Calculated properties

Task: estimate the DFT-r2SCAN result for cubic Mn1 O6 Sr2 Tc1 (Fm-3m).
Answer: D_calc 6.05 g cm⁻³, cohesive energy Ec 5.52 eV per atom and DOS(EF) 0.161 per eV per atom